Task: estimate the r2SCAN+rVV10 result for Al2TeSe (R3m).
Answer: volume per atom 28 A^3/atom